Relaxed structures from a DFT study of a free-standing 1.14 nm thick (110) film of WSi2 (I4/mmm); 5 atomic layers, with 5.6 Cl atoms/nm² adsorbed in an ordered layer on the top face

They can include metastable forms, forms that only their symmetry keeps from distorting, and reference structures, such as a clean host or a free molecule. Many lattices were held, and may come from another functional.

A film (1 Cl, 10 Si and 5 W atoms), relaxed in PBEsol:
16
Lattice="4.5148 0 0 2.227 3.9273 0 0 0 24.1" pbc="T T F"
Si 2.269 1.249 7.451
Si 4.448 2.518 7.451
W 2.215 3.847 7.599
Si 1.105 0.571 9.729
Si 5.613 3.197 9.729
W 3.359 1.884 9.781
Si 2.233 1.228 12.008
Si 4.484 2.539 12.008
W 2.215 3.847 12.019
Si 1.106 0.571 14.297
W 3.359 1.884 14.268
Si 5.611 3.196 14.297
Si 2.263 1.245 16.537
Si 4.455 2.522 16.537
W 2.215 3.847 16.542
Cl 2.215 3.847 18.899

A film (1 Cl, 10 Si and 5 W atoms), relaxed in PBEsol:
16
Lattice="4.5148 0 0 2.227 3.9273 0 0 0 24.1" pbc="T T F"
Si 2.353 1.378 7.468
Si 4.527 2.645 7.47
W 0.069 0.048 7.614
Si 1.185 0.698 9.749
W 3.439 2.011 9.793
Si 5.691 3.323 9.753
W 0.07 0.048 12.021
Si 2.31 1.353 12.028
Si 4.563 2.666 12.049
Si 1.197 0.705 14.347
W 3.445 2.015 14.257
Si 5.7 3.328 14.3
W 0.094 0.063 16.501
Si 4.592 2.683 16.47
Si 2.349 1.376 16.819
Cl 1.042 0.615 18.753

A film (1 Cl, 10 Si and 5 W atoms), relaxed in r2SCAN:
16
Lattice="4.5148 0 0 2.227 3.9273 0 0 0 24.1" pbc="T T F"
Si 2.419 1.417 7.456
Si 4.596 2.685 7.456
W 0.136 0.087 7.606
Si 1.254 0.738 9.736
Si 5.76 3.363 9.736
W 3.507 2.051 9.784
W 0.136 0.087 12.032
Si 2.383 1.396 12.021
Si 4.631 2.706 12.021
Si 1.253 0.737 14.316
W 3.507 2.051 14.286
Si 5.761 3.364 14.316
Si 2.41 1.412 16.547
Si 4.603 2.689 16.547
W 0.136 0.087 16.58
Cl 0.134 0.086 18.951
